First-principles data

Formula	System	Functional	Normal stress at 18% strain [GPa]	Normal stress at 21% strain [GPa]	Normal stress at 24% strain [GPa]	Normal stress at 27% strain [GPa]	Normal stress at 30% strain [GPa]	Normal stress at 33% strain [GPa]
defect-free single crystal of face-centered cubic Cu	tension normal to (114) at 0 K, lateral lattice fixed, no shear, smallest cell so no slip is possible, tensile stress positive	PBEsol	22.1	23.4	24.3	24.7	24.9	24.9